First-principles data

CsRb3P2O7 (C2/m) by DFT-r2SCAN => VB1–VB2 splitting 0.03 eV
La6Pd13Cd4 (Im-3m) by DFT-r2SCAN => real permittivity ε′ at 633 nm 1.1, imaginary part of the dielectric constant at a wavelength of 633 nm 17
C1 Ge2 La1 Mo2 (No. 123) by DFT-r2SCAN => modulus of rigidity 98.7 GPa, modulus of elasticity 247 GPa, Poisson ratio (ν) 0.25, ρ$_{calc}$ 7.95 g cm⁻³, K 162 GPa, Ranganathan–Ostoja-Starzewski anisotropy index 0.23
Co3 Ga2 V2 (No. 166) by DFT-r2SCAN => volume magnetization μ$_{0M}$ 0.22 T, DOS spin polarization at E$_F$ 33 %
Pd1 Se1 (No. 84) by DFT-r2SCAN => incompressibility 103 GPa
Hf1 Pt6 Zn1 (No. 123) by DFT-r2SCAN (remark: metallic, and in good metals electrons carry most of the heat) => B/G 2.62, longitudinal wave velocity 4.37 km s⁻¹, transverse speed of sound 2.20 km s⁻¹, average speed of sound 2.46 km s⁻¹, characteristic Debye temperature Θ 295 K, minimal lattice thermal conductivity (k$_{min}$) 0.79 W/m-K
Ge4 La2 Rh1 Zn3 (No. 115) by DFT-r2SCAN => average QTAIM atomic volume of La 22.3 Å3, average QTAIM atomic volume of Rh 20.6 Å3, average QTAIM atomic volume of Zn 15.2 Å3, average QTAIM atomic volume of Ge 20.7 Å3
Fe3 Mo1 V4 (No. 47) by DFT-r2SCAN => spectral reflectance R(λ) at 450 nm 56 %, spectral reflectance R(λ) at 550 nm 54 %, spectral reflectance R(λ) at 633 nm 54 %, spectral reflectance R(λ) at 650 nm 54 %
Cr2 O8 Pa1 Tl1 (No. 12) by DFT-r2SCAN => calculated smallest direct band-gap energy E$_g$,dir 0.47 eV, calculated E$_g$ (with SOC) 0.19 eV
Ir1 La2 Pd3 Si4 (No. 115) by DFT-r2SCAN => La 5d electron count per atom (filled states) 2.2, DOS-weighted average of E − E$_F$ over occupied La 5d states -2.79 eV, La 4f electron count per atom (filled states) 0.2, DOS-weighted average of E − E$_F$ over occupied La 4f states -2.22 eV, Ir 5d electron count per atom (filled states) 8.1, DOS-weighted average of E − E$_F$ over occupied Ir 5d states -3.26 eV
Hf5Ir6Zn (Immm) by DFT-r2SCAN => shortest Hf–Ir distance 2.73 Å, shortest Ir–Zn distance 2.83 Å
Au4 Ca2 Pd5 (No. 69) by DFT-r2SCAN => DOS at the Fermi level (SOC included) 0.43 per eV per atom
KCmGeS4 (P21) by DFT-HSE06 => calculated smallest direct band-gap energy E$_g$,dir 3.54 eV, calculated E$_g$ (with SOC) 3.36 eV
Ca12 Mg1 Pd5 (No. 71) by DFT-r2SCAN => mean atoms-in-molecules (AIM) charge on Ca 1.16 e, mean atoms-in-molecules (AIM) charge on Mg -2.90 e, mean atoms-in-molecules (AIM) charge on Pd -2.20 e
Au1 Ca1 Pd3 (No. 74) by DFT-r2SCAN => plasma frequency 4.13 eV, √⟨v_F²⟩ 5.30 ×10⁵ m/s, resistivity–mean free path product (ρλ) 16.6 ×10⁻¹⁶ Ω m², ħω_p,min 3.23 eV, Drude plasma energy (maximum over directions) 4.83 eV, ρ$_{0λ}$ along the best axis 11.8 ×10⁻¹⁶ Ω m²
Ni1 Pt2 Sc3 (No. 164) by DFT-r2SCAN => resistivity × MFP, worst axis 10.2 ×10⁻¹⁶ Ω m²
Mg1 Si1 (No. 63) by DFT-r2SCAN => electric field gradient V$_{zz}$ at Si 1.49 ×10²¹ V/m², EFG asymmetry (Si) 0.73
Al4 Hf1 Ru5 (No. 123) by DFT-r2SCAN => calculated E$_g$ (with SOC) 0.00 eV
ordered Rb$_{1.5}$K$_{0.5}$ThSe$_3$ (No. 12) by r2SCAN+rVV10 => atomic volume 34 Å3/atom
CsRbPbF6 (P312) by DFT-r2SCAN => atomic volume 24 Å3/atom
Pd1 Ru2 Sc3 Sn3 (No. 189), 119Sn Mössbauer effect by DFT-r2SCAN => Sn Mössbauer shift δ (w.r.t. CaSnO$_3$ or SnO$_2$) 1.69 mm/s, quadrupole splitting ΔE$_Q$ of Sn -1.49 mm/s, electric field gradient V$_{zz}$ at Sn 16.5 ×10²¹ V/m², EFG asymmetry (Sn) 0.76
Ni2 Sb4 Sr3 (No. 12) by r2SCAN+rVV10 => spectral reflectance R(λ) at 450 nm 38 %, spectral reflectance R(λ) at 550 nm 43 %, spectral reflectance R(λ) at 633 nm 45 %, spectral reflectance R(λ) at 650 nm 45 %
Rb3Ag2HP4O14 (P-1) by DFT-r2SCAN => electric field gradient V$_{zz}$ at Ag -5.58 ×10²¹ V/m², EFG asymmetry (Ag) 0.61, electric field gradient V$_{zz}$ at H 0.48 ×10²¹ V/m², EFG asymmetry (H) 0.36, absolute value of eQV_zz/h at the hydrogen nucleus 0.033 MHz, highest NQR transition frequency for H 0.028 MHz
C2 K2 O6 Pd1 (No. 12) by DFT-r2SCAN => mean atoms-in-molecules (AIM) charge on K 0.88 e, mean atoms-in-molecules (AIM) charge on Pd 0.94 e, mean atoms-in-molecules (AIM) charge on C 2.33 e, mean atoms-in-molecules (AIM) charge on O -1.23 e
Br8 Hg2 Rb1 Tl1 (No. 2) by r2SCAN+rVV10 => mean atoms-in-molecules (AIM) charge on Rb 0.87 e, mean atoms-in-molecules (AIM) charge on Tl 1.14 e, mean atoms-in-molecules (AIM) charge on Hg 0.73 e, mean atoms-in-molecules (AIM) charge on Br -0.43 e
CaLaNi2Pt6B2 (Cmmm) by DFT-r2SCAN => Ca 3d projected DOS at the Fermi level (states/eV per Ca atom) 0.14, La 5d projected DOS at the Fermi level (states/eV per La atom) 0.17, La 4f projected DOS at the Fermi level (states/eV per La atom) 0.036, Ni 3d projected DOS at the Fermi level (states/eV per Ni atom) 1.20, Pt 5d projected DOS at the Fermi level (states/eV per Pt atom) 0.27, B 2p projected DOS at the Fermi level (states/eV per B atom) 0.17
TaNbCrMn (P4mm) by DFT-r2SCAN => Im ε$_{inter}$ at ħω = 3 eV 28, Im ε$_{inter}$ at ħω = 5 eV 16
Ca3 Ge4 Ni2 (No. 12) by DFT-r2SCAN => atomic volume 21 Å3/atom
Cu1 Nd1 Se2 (No. 14) by DFT-r2SCAN => average QTAIM atomic volume of Nd 19.4 Å3, average QTAIM atomic volume of Cu 14.1 Å3, average QTAIM atomic volume of Se 28.2 Å3
Ca1 Ni1 Zn11 (No. 12) by DFT-r2SCAN => spectral reflectance R(λ) at 450 nm 67 %, spectral reflectance R(λ) at 550 nm 67 %, spectral reflectance R(λ) at 633 nm 64 %, spectral reflectance R(λ) at 650 nm 64 %
Co3Al4 (R-3m) by DFT-r2SCAN => unscreened Drude plasma frequency ħω_p 3.24 eV, lowest plasmon energy 18.88 eV, −Re(ε)/Im(ε) at a wavelength of 633 nm 0.31, solar absorptance α$_s$ (opaque) 43 %, T$_{lum}$ (film thickness 10 nm) 36 %, average interband ε₂ between 800 and 2500 nm 38
ordered WMnFeGa$_{0.5}$Al$_{0.5}$ (No. 115) by DFT-r2SCAN => average spin moment per Mn atom including induced moments 1.79 μB, average spin moment per Fe atom including induced moments 1.93 μB